Calculated properties

tetragonal Sc2TiZn3 (P4/mmm), (110) surface plane, 6.9 Å film
functional: HSEsol
work function: 4.02 eV

tetragonal Sc5IrIn4 (P4/mmm), (110) surface plane, 6.7 Å film
functional: HSE06 hybrid DFT
work function: 3.94 eV

tetragonal Pu2Pt2In (P4/mbm), (100) surface plane, 7.6 Å film
functional: r2SCAN meta-GGA
remark: not the ground state
work function: 3.12 eV

tetragonal Ti2Co2Cu (P4/mbm), (100) surface plane, 10.0 Å film
functional: DFT (PBEsol)
work function: 3.99 eV

orthorhombic NbSn (Cmcm), (001) surface plane, 11.1 Å film
functional: r2SCAN meta-GGA
work function: 3.68 eV

hexagonal CaHgSn (P63mc), (10-10) surface plane, 12.5 Å film
functional: DFT-LDA
work function: 4.36 eV

trigonal MnNi3Zn2 (P-3m1), (10-10) surface plane, 10.4 Å film
functional: HSE12
remark: doubtful
work function: 3.94 eV

hexagonal MoNi5 (P-62m), (10-10) surface plane, 15.1 Å film
functional: HSE06 hybrid DFT
work function: 4.74 eV